Computed values

C5H12Se4 [I-4, #82] was studied in rVV10 (remark: doubtful), where its hole mass (harmonic mean over directions) equals 3.458 m_e.
orthorhombic KNbO3 (+1.5% shear, axes [001] and [100]) was studied in r²SCAN (remark: doubtful), where its hole mass (harmonic mean over directions) equals 1.611 m_e.
Within r²SCAN+D4, C15H30InN3O3S3 [P-1, #2] (remark: doubtful) is found to have a hole mass (harmonic mean over directions) of 4.619 m_e.
Hf2RuPdAs2 [I-42d] was studied in GGA-PBEsol (remark: doubtful: the gap is so narrow that the bands may be inverted), where its hole mass (harmonic mean over directions) equals 0.281 m_e.
Sc6UO12 [R-3, #148] was studied in GGA-PBEsol, where its hole mass (harmonic mean over directions) equals 2.151 m_e, its shear modulus (Hill average) equals 68.70 GPa, its Young's modulus (Hill average) equals 181.1 GPa, its elastic constant C11 equals 255.6 GPa and its elastic constant C12 equals 137.1 GPa.
Within r²SCAN, ScAgHfSe4 [Imma, #74] is found to have a hole mass (harmonic mean over directions) of 0.313 m_e.
Within GGA-PBEsol, RbTl2TaSe4 [I-42m] is found to have a hole mass (harmonic mean over directions) of 0.536 m_e, a shear modulus (Hill average) of 5.69 GPa, a Young's modulus (Hill average) of 15.61 GPa, an elastic constant C11 of 54.04 GPa and an elastic constant C12 of 9.10 GPa.
Ge2N2O [Cmc21, #36] (+3.38% shear, axes [100] and [010]) was studied in r²SCAN, where its hole mass (harmonic mean over directions) equals 1.405 m_e, its energy relative to the unstrained cell equals 2.215 meV/atom and its shear stress equals 1.573 GPa.